| Crystal | Symmetry | Case | Method | Remark | Result |
|---|---|---|---|---|---|
| Ca2ScRh7P3 | I-4m2, tetragonal | neutral missing Rh atom (V_Rh) (site 2 of 4), 26-atom cell | DFT-r2SCAN | - | density of states within about 0.4 eV of the Fermi level 0.567 states/eV per atom |
| La2Ir3RhGe4 | P-4m2, tetragonal | neutral interstitial H (H_i), 30-atom cell, from the pure elements | rev-vdW-DF2 | doubtful: it includes the strain energy of another functional's geometry | defect formation energy 0.41 eV |
| Zr2Ti2VN5 | I4mm, tetragonal | (110)-oriented surface, 4.4 Å film | DFT-HSE06 | - | work function 2.24 eV |
| ordered Cd0.5Hg0.5Te | P3_121, trigonal | - | DFT (LDA) | - | calculated widest gap near the Fermi level 0.839 eV; calculated gap between filled and empty levels 0.839 eV |